ordered ZnS$_{0.8}$Se$_{0.2}$ [R3m, #160] by PBE (remark: doubtful: it includes the strain energy of another functional's geometry) -> formation energy -0.77 eV atom⁻¹
B1 LaAs by PBEsol+SOC (remark: doubtful) -> electronic density of states near the Fermi level (within about 0.2 eV) 0.116 states/eV per atom
cubic AlLaO$_3$, biaxially strained by -2.4% in the (111) plane by PBEsol -> calculated direct gap E$_g$,dir 3.401 eV [expt.: unstrained AlLaO3 (perovskite, R-3c): band gap 5.6 eV]
Sn$_2$GeSe$_6$ [P$\bar{3}$1m, #162] by MACE-MPA-0+D3(BJ) (machine-learned potential) -> formation energy -0.33 eV atom⁻¹